Calculated properties

Ta6Ni16Ge3As4 (I4/mmm), (001) surface, no spin; r²SCAN; surface energy 1.63 J m-2